Computed values

compound	symmetry	case	method	remark	spin-spin contribution to the zero-field splitting D [MHz]	unsigned ZFS E value (electron spin dipolar term only) [MHz]
3C-SiC	-	interstitial H atom adjacent to a vacancy on the Si sublattice, 3C, q = -1, S = 1, ~C_3v	r2SCAN on HSE06 geometries	such values missed their lab check; not corrected for spin contamination	2003	0.00
quartz (SiO2)	P3_221	O self-interstitial adjacent to a Sn-for-Si substitution, q = +2, S = 1, approximate C1 symmetry	PBEsol on HSE06 geometries	such values missed their lab check; not corrected for spin contamination; values under 150 MHz may be the supercell's	47553	112
diamond cubic Si	-	vacancy adjacent to Zn on a lattice site, -2 charge state, spin-1, near-C_3v symmetry	DD-PBE0 on HSE06 geometries	such values missed their lab check; not corrected for spin contamination	561	0.00
C	Fd-3m	F on a lattice site, spin-3/2 defect with charge 0 in a roughly C_3v configuration	DD-PBE0 on HSE06 geometries	such values missed their lab check; a state with opposed spins is lower; not HSE06's ground state; not corrected for spin contamination	2210	0.00